Calculated properties

Crystal, Symmetry, Method, Remark, Result
FeInRh2, R-3m, AM05+SOC, not the ground state, electronic DOS in a window of about ±0.4 eV centered on the Fermi energy 1.038 states/eV per atom; largest on-site spin moment 3.253 Bohr magnetons; maximum absolute local orbital moment 0.092 Bohr magnetons
AlTa, P63/mmc, vdW-DF2, -, resistivity–mean free path product in the basal plane 9.313 10⁻¹⁶ Ω m²; c-axis resistivity–mean free path product 23.89 10⁻¹⁶ Ω m²
Ba2Ca2OP2, I4/mmm, hybrid DFT (HSE06), -, computed smallest direct gap 1.141 eV
Ag2ScSi2, I4/mmm, HISS, -, computed band gap Eg 0.00 eV